First-principles data

rev-vdW-DF2 gives an adlayer of EtCp on Al-terminated Ni2Al3(10-11) (1.93 nm² cell) (remark: not checked against measurements; a forced packing, past saturation) a ΔE<sub>f</sub> per adsorbate at 4.7 nm^-2 vs. CH<sub>4</sub>(g) and H<sub>2</sub>(g), mean of 6.50 eV.
RPBE//rev-vdW-DF2 gives an adlayer of atomic P on Rh(100) (1.16 nm² cell) (remark: a forced packing, past saturation) a ΔE<sub>f</sub> per adsorbate at 14.6 nm^-2 vs. PH<sub>3</sub>(g) and H<sub>2</sub>(g), mean of -0.87 eV and a ΔE<sub>f</sub> per adsorbate at 16.3 nm^-2 vs. PH<sub>3</sub>(g) and H<sub>2</sub>(g), mean of -0.66 eV.
RPBE//rev-vdW-DF2 predicts that an adlayer of Me-amd on Al/Cu-terminated θ-CuAl2(101) (1.41 nm² cell, Me-amd: N,N'-dimethylacetamidinate) (remark: not checked against measurements; the surface itself rearranges; may be far too high, as forms that rebuild the surface were set aside) has an average formation energy per adsorbate at a coverage of 5.0 nm⁻², relative to gas-phase CH<sub>4</sub>, NH<sub>3</sub> and H<sub>2</sub> of 6.89 eV.
RPBE//rev-vdW-DF2 gives an adlayer of N(CH3)2 on Al/Ru-terminated RuAl(110) (1.01 nm² cell) (remark: not checked against measurements; the surface itself rearranges; a forced packing, past saturation) an average formation energy per adsorbate at a coverage of 6.9 nm⁻², relative to gas-phase CH<sub>4</sub>, NH<sub>3</sub> and H<sub>2</sub> of 4.14 eV.
r2SCAN+rVV10//rev-vdW-DF2 gives surface-bound NH<sub>2</sub> on the mixed Si/Ti-terminated (0001) plane of Ti<sub>5</sub>Si<sub>3</sub> (supercell area of 1.44 nm²) (remark: not checked against measurements; the surface itself rearranges; at best metastable in rev-vdW-DF2; run without spin, with rev-vdW-DF2's change with spin added; the program warned about an electronic state) a ΔE<sub>f</sub> per adsorbate at 13.9 nm^-2 vs. NH<sub>3</sub>(g) and H<sub>2</sub>(g), mean of -0.33 eV.
RPBE//rev-vdW-DF2 predicts that a layer of H atoms on the Al/Cu-terminated (001) facet of η2-CuAl (lattice axes ordered b < c < a) (supercell area of 1.23 nm²) (remark: not checked against measurements) has an E<sub>form</sub> per adsorbate (mean, 0.8 nm⁻², H<sub>2</sub>(g) reference) of -0.12 eV, an E<sub>form</sub> per adsorbate (mean, 4.1 nm⁻², H<sub>2</sub>(g) reference) of 0.04 eV, an E<sub>form</sub> per adsorbate (mean, 6.5 nm⁻², H<sub>2</sub>(g) reference) of 0.08 eV and an E<sub>form</sub> per adsorbate (mean, 8.1 nm⁻², H<sub>2</sub>(g) reference) of 0.10 eV.